First-principles data

HSE predicts that a W-on-Ge substitution in tetragonal HfGeO4 [I41/a, #88] (sublattice concentration 1/4) has a calculated largest spacing between adjacent energy levels near the Fermi level of 2.734 eV, a calculated HOMO-LUMO gap of 2.338 eV, a net magnetic moment of the simulation cell (spin only) of 2 Bohr magnetons and a maximum spin magnetic moment on a single atom of 1.002 Bohr magnetons.
HSE gives a Mg-on-Ca substitution (14-fold site) in trigonal Ca9Sn3O2 [P-3m1, #164] (sublattice concentration 1/18) a calculated largest spacing between adjacent energy levels near the Fermi level of 0.406 eV and a calculated HOMO-LUMO gap of 0.406 eV.
HISS gives BaCrS2 [P4/nmm] a calculated largest spacing between adjacent energy levels near the Fermi level of 2.740 eV, a calculated HOMO-LUMO gap of 2.740 eV and a maximum spin magnetic moment on a single atom of 3.533 Bohr magnetons.
LC-ωPBE predicts that a Be-on-Zn substitution in ilmenite-type ZnTiO3 (sublattice concentration 1/8) has a calculated largest spacing between adjacent energy levels near the Fermi level of 10.07 eV and a calculated HOMO-LUMO gap of 10.07 eV. When undoped ZnTiO3 (R-3) is measured, the band gap is 3.06 eV.